Calculated properties

An O atom (bonded to 2 In and 2 Ga; 3.20 Å from the defect) at interstitial H (charge -1; as H on metal; nearest metals In at 1.8 Å, In at 2.8 Å, Zn at 3.1 Å, Ga at 3.1 Å and Zn at 3.3 Å) in a-InGaZnO4 (cooling rate 270 K/ps) was studied in r2SCAN (remark: not checked against measurements; a learned potential made the glass; usually not the lowest form at this charge; without the cell's charged background, about 0.2 eV higher per unit of positive charge; with the core hole its sign may differ), where its O 1s binding energy shift in the initial-state approximation, relative to the O mean in the pristine film equals 0.18 eV and its initial-state chemical shift of the O 1s XPS binding energy from the same atom's defect-free value equals -0.27 eV.